First-principles data

[r2SCAN] Cu14AuGe [Amm2]: electric field gradient (EFG) Vzz at germanium nuclei = -2.30 ×10²¹ V/m², EFG asymmetry parameter η at the Ge site = 0.62, Ge quadrupolar coupling magnitude = 10.9 MHz, position of the highest-frequency peak in the germanium NQR spectrum = 1.76 MHz
[r2SCAN] Sc2Zr3Ni4 [P21/c]: electric field gradient (EFG) Vzz at scandium nuclei = 0.90 ×10²¹ V/m², EFG asymmetry parameter η at the Sc site = 0.73, Sc quadrupolar coupling magnitude = 4.78 MHz, position of the highest-frequency peak in the scandium NQR spectrum = 0.967 MHz
[r2SCAN+U] Na3FeO4 [P2/c]: electric field gradient (EFG) Vzz at iron nuclei = 0.50 ×10²¹ V/m², EFG asymmetry parameter η at the Fe site = 0.85
[r2SCAN+U] Pb2Cu(PO4)2 [C2/m]: electric field gradient (EFG) Vzz at lead nuclei = -9.73 ×10²¹ V/m², EFG asymmetry parameter η at the Pb site = 0.46, electric field gradient (EFG) Vzz at copper nuclei = -8.49 ×10²¹ V/m², EFG asymmetry parameter η at the Cu site = 0.05, Cu quadrupolar coupling magnitude = 45.1 MHz, position of the highest-frequency peak in the copper NQR spectrum = 22.6 MHz
[r2SCAN+rVV10] K2Yb2BiSb [P4mm]: electric field gradient (EFG) Vzz at bismuth nuclei = 11.8 ×10²¹ V/m², EFG asymmetry parameter η at the Bi site = 0.00, Bi quadrupolar coupling magnitude = 120 MHz, position of the highest-frequency peak in the bismuth NQR spectrum = 20.0 MHz, electric field gradient (EFG) Vzz at antimony nuclei = 4.37 ×10²¹ V/m², EFG asymmetry parameter η at the Sb site = 0.00
[r2SCAN] BaCO3 [R3m]: electric field gradient (EFG) Vzz at oxygen nuclei = 11.4 ×10²¹ V/m², EFG asymmetry parameter η at the O site = 0.95, O quadrupolar coupling magnitude = 7.05 MHz, position of the highest-frequency peak in the oxygen NQR spectrum = 1.88 MHz
[r2SCAN] DyFe2B2 [I4/mmm]: electric field gradient (EFG) Vzz at iron nuclei = -0.98 ×10²¹ V/m², EFG asymmetry parameter η at the Fe site = 0.00, electric field gradient (EFG) Vzz at boron nuclei = 0.79 ×10²¹ V/m², EFG asymmetry parameter η at the B site = 0.00, B quadrupolar coupling magnitude = 0.771 MHz, position of the highest-frequency peak in the boron NQR spectrum = 0.385 MHz
[r2SCAN] LaAlGe [I4_1md]: electric field gradient (EFG) Vzz at lanthanum nuclei = 1.81 ×10²¹ V/m², EFG asymmetry parameter η at the La site = 0.80, La quadrupolar coupling magnitude = 9.02 MHz, position of the highest-frequency peak in the lanthanum NQR spectrum = 1.80 MHz, electric field gradient (EFG) Vzz at aluminum nuclei = -0.87 ×10²¹ V/m², EFG asymmetry parameter η at the Al site = 0.43
[r2SCAN] RbTlCaF4 [I4mm]: electric field gradient (EFG) Vzz at rubidium nuclei = -3.92 ×10²¹ V/m², EFG asymmetry parameter η at the Rb site = 0.00, Rb quadrupolar coupling magnitude = 12.7 MHz, position of the highest-frequency peak in the rubidium NQR spectrum = 6.33 MHz, electric field gradient (EFG) Vzz at thallium nuclei = -12.7 ×10²¹ V/m², EFG asymmetry parameter η at the Tl site = 0.00
[r2SCAN] Ba8Sr2Zn [Immm]: electric field gradient (EFG) Vzz at strontium nuclei = 2.88 ×10²¹ V/m², EFG asymmetry parameter η at the Sr site = 0.69, Sr quadrupolar coupling magnitude = 21.3 MHz, position of the highest-frequency peak in the strontium NQR spectrum = 3.40 MHz, electric field gradient (EFG) Vzz at zinc nuclei = -4.18 ×10²¹ V/m², EFG asymmetry parameter η at the Zn site = 0.74
[r2SCAN+rVV10] NH4NaSO4·2H2O [P212121]: electric field gradient (EFG) Vzz at sodium nuclei = 0.65 ×10²¹ V/m², EFG asymmetry parameter η at the Na site = 0.81, Na quadrupolar coupling magnitude = 1.64 MHz, position of the highest-frequency peak in the sodium NQR spectrum = 0.903 MHz, electric field gradient (EFG) Vzz at nitrogen nuclei = 0.132 ×10²¹ V/m², EFG asymmetry parameter η at the N site = 0.80
[r2SCAN] wadeite-type Rb2ZrSi3O9: electric field gradient (EFG) Vzz at rubidium nuclei = 6.16 ×10²¹ V/m², EFG asymmetry parameter η at the Rb site = 0.00, Rb quadrupolar coupling magnitude = 19.9 MHz, position of the highest-frequency peak in the rubidium NQR spectrum = 9.95 MHz, electric field gradient (EFG) Vzz at zirconium nuclei = -2.03 ×10²¹ V/m², EFG asymmetry parameter η at the Zr site = 0.00
[r2SCAN+rVV10] C14H10N4O6S [P-1]: electric field gradient (EFG) Vzz at sulfur nuclei = -21.1 ×10²¹ V/m², EFG asymmetry parameter η at the S site = 0.78, S quadrupolar coupling magnitude = 35.4 MHz, position of the highest-frequency peak in the sulfur NQR spectrum = 19.5 MHz
[r2SCAN] Sc5NbZn4 [P4/mmm]: electric field gradient (EFG) Vzz at niobium nuclei = 1.32 ×10²¹ V/m², EFG asymmetry parameter η at the Nb site = 0.00, Nb quadrupolar coupling magnitude = 10.2 MHz, position of the highest-frequency peak in the niobium NQR spectrum = 1.70 MHz
[r2SCAN+rVV10] C13H20ClGaN2O2 [P-1]: electric field gradient (EFG) Vzz at gallium nuclei = 5.24 ×10²¹ V/m², EFG asymmetry parameter η at the Ga site = 0.53, Ga quadrupolar coupling magnitude = 21.6 MHz, position of the highest-frequency peak in the gallium NQR spectrum = 11.3 MHz, electric field gradient (EFG) Vzz at chlorine nuclei = 14.3 ×10²¹ V/m², EFG asymmetry parameter η at the Cl site = 0.18
[r2SCAN+U] double perovskite Sr2NiTeO6 [C2/m]: electric field gradient (EFG) Vzz at strontium nuclei = -2.86 ×10²¹ V/m², EFG asymmetry parameter η at the Sr site = 0.51, Sr quadrupolar coupling magnitude = 21.1 MHz, position of the highest-frequency peak in the strontium NQR spectrum = 3.44 MHz, electric field gradient (EFG) Vzz at nickel nuclei = -0.43 ×10²¹ V/m², EFG asymmetry parameter η at the Ni site = 0.21